DFT results

rhombohedral Ba$_2$PCl (01$\bar{1}$2) with a rhombohedral CaMgC$_2$O$_6$ (10$\bar{1}$4) overlayer by r2SCAN+rVV10 => W$_{sep}$ 0.438 J m-2, minimum interfacial distance 2.66 Å, interfacial dipole energy 1.55 eV
Cm AlGa3N4(010) [wurtzite (11-20)] on F-43m ZnS(100) by r2SCAN+rVV10 => W$_{sep}$ 1.63 J m-2, minimum interfacial distance 1.92 Å, interfacial dipole energy 0.565 eV
orthorhombic Sr$_3$As$_4$ (110) with a hexagonal Hf (10$\bar{1}$1) overlayer by r2SCAN+rVV10 (remark: this method failed a lab check: work of separation) => W$_{sep}$ 2.81 J m-2
Ag(111) on PbF2(111) (fluorite structure) by r2SCAN+rVV10 (remark: this method failed a lab check: a work of adhesion's change between two substrates) => W$_{sep}$ 0.560 J m-2, min(W$_{sep}$, 2γ_metal) 0.557 J m-2, angle of contact 123 °